Calculations on an H atom (neighbours Zn at 1.68 Å (which has 2 O), Ga at 1.73 Å (3 O); nearest O at 2.58 and 2.59 Å) at an O vacancy holding two H (charge +1; as two H on metals; the missing O was bonded to 1 Ga and 2 Zn; nearest metals Zn at 1.8 Å, Ga at 2.2 Å, Zn at 2.5 Å, Zn at 3.3 Å and Ga at 3.7 Å) in reduced-density amorphous InGaZnO4 (ρ = 5.53 g cm⁻³) with r2SCAN (remark: a learned potential made the glass; the structure isn't a minimum in HSE06; this form is never the stable one in HSE06) yield a net s spin on the atom (in its PAW sphere) of 0.066 electrons.